{"formula": "Ta3WCo2", "sg": "Fmm2", "case": "-1.5% biaxial strain in the (001) plane", "xc": "PBEsol", "remark": "without LO-TO splitting", "ω_max(Γ) [1/cm]": 373}
{"formula": "tetragonal FeCu2Zn4", "sg": "I4/mmm, tetragonal", "xc": "PBEsol", "atomic volume [Å³ per atom]": 13.5}
{"formula": "orthorhombic TaMo3", "sg": "Immm, orthorhombic", "case": "under +1.5% shear between [010] and [001]", "xc": "HSE06", "remark": "without LO-TO splitting", "ω_max(Γ) [1/cm]": 269}
{"formula": "LuC8", "sg": "P6/mmm", "xc": "MACE-MPA-0 (machine-learned potential)", "min. optical phonon freq. at Γ (imag. as negative) [1/cm]": 94.12}
{"formula": "cubic V3In", "sg": "Pm-3n, cubic", "xc": "MS-PBEl", "electronic density of states near the Fermi level (within about 0.2 eV) [states/eV per atom]": 1.820}
{"formula": "SnZr2Se3Te3", "sg": "Cm", "xc": "r²SCAN+rVV10", "average of the 6 shortest interatomic distances from the Sn site [angstrom]": 2.814}
{"formula": "monoclinic Sr2Ni2Ru2Si3Ge", "sg": "C2, monoclinic", "case": "(001) in-plane biaxial strain of -0.75%", "xc": "HSE06", "atomic volume [Å³ per atom]": 17.3}
{"formula": "tetragonal BaNiSn3", "sg": "I4mm, tetragonal", "case": "+2% biaxial (001) strain at constant perpendicular cell length", "xc": "r²SCAN+SOC", "electronic density of states near the Fermi level (within about 0.2 eV) [states/eV per atom]": 0.391, "strain energy per atom [meV/atom]": 9.152, "average of the two in-plane principal stresses (tension taken as positive) [GPa]": 2.637}
{"formula": "monoclinic Sr2HfPtO6", "sg": "C2/m, monoclinic", "case": "(001) in-plane biaxial strain of +1.5%", "xc": "PBEsol", "min. optical phonon freq. at Γ (imag. as negative) [1/cm]": 49.63, "average electronic part of the relative permittivity": 5.648, "n_avg (long-wavelength limit, mean over directions)": 2.377}
{"formula": "cubic RhSbSe", "sg": "P213, cubic", "case": "pressure: 10 GPa", "xc": "PBEsol+DMFT", "computed bandgap energy [eV]": 0.93}
{"formula": "cubic AuMgBi", "sg": "F-43m, cubic", "case": "pressure: 3 GPa", "xc": "r2SCAN", "min. optical phonon freq. at Γ (imag. as negative) [1/cm]": 114.3}
{"formula": "rhombohedral Mg4ZnSe5", "sg": "R-3m, rhombohedral", "xc": "OFR2", "remark": "doubtful: it includes the strain energy of another functional's geometry", "ΔHf [eV per atom]": -1.15}
{"formula": "orthorhombic Ti2ZnAl3", "sg": "Cmmm, orthorhombic", "xc": "LDA", "atomic volume [Å³ per atom]": 14.8}
{"formula": "NiZrO3", "sg": "R-3", "case": "+0.5% biaxial strain in the (10-10) plane", "xc": "MACE-MPA-0 (machine-learned potential)", "remark": "without LO-TO splitting", "ω_max(Γ) [1/cm]": 618}
{"formula": "orthorhombic RuCoAl", "sg": "Cmcm, orthorhombic", "case": "(001) in-plane biaxial strain of +0.8%", "xc": "optB88-vdW", "electronic density of states near the Fermi level (within about 0.2 eV) [states/eV per atom]": 1.064, "spin polarisation in the vicinity of the Fermi level [%]": -34.93, "maximum local spin moment [Bohr magnetons]": 1.577}
{"formula": "monoclinic YSc2In3S6", "sg": "C2/m, monoclinic", "xc": "PBEsol", "min. optical phonon freq. at Γ (imag. as negative) [1/cm]": 17.62}
{"formula": "tetragonal ZnCo2In", "sg": "P4/mmm, tetragonal", "xc": "rMS-RPBEl", "ΔHf [eV per atom]": 0.14}
{"formula": "tetragonal TaRu5Si4", "sg": "P4/mmm, tetragonal", "case": "pressure: 2 GPa", "xc": "SCAN+rVV10", "atomic volume [Å³ per atom]": 12.7}
{"formula": "tetragonal Au4BP", "sg": "P4/mmm, tetragonal", "xc": "PBEsol", "ΔHf [eV per atom]": 0.42}
{"formula": "cubic Rb2PbZnF6", "sg": "Fm-3m, cubic", "xc": "PBEsol", "static dielectric constant": 19.1}
{"formula": "tetragonal Ni2AgAl3", "sg": "P4/mmm, tetragonal", "xc": "PBEsol", "electronic density of states near the Fermi level (within about 0.2 eV) [states/eV per atom]": 0.318, "isotropically averaged Drude plasma energy [eV]": 7.031, "ωp (basal plane) [eV]": 7.042, "Drude plasma frequency for light polarized along c [eV]": 7.010, "product of resistivity and electron mean free path, averaged over directions [10⁻¹⁶ Ω m²]": 8.918, "ρ0λ within the basal plane [10⁻¹⁶ Ω m²]": 8.727}
{"formula": "La2YGa", "sg": "P4/mmm", "case": "on the lattice of La2YSn", "xc": "HSE06", "average Fermi velocity [10⁵ m/s]": 3.448}
{"formula": "monoclinic HgSb2S4", "sg": "C2/m, monoclinic", "xc": "r2SCAN", "remark": "doubtful", "hole eff. mass (directional harmonic avg.) [m₀]": 0.852}
{"formula": "NaH3N3C3O3Cl", "sg": "R3m", "xc": "r2SCAN", "atomic volume [Å³ per atom]": 13.5}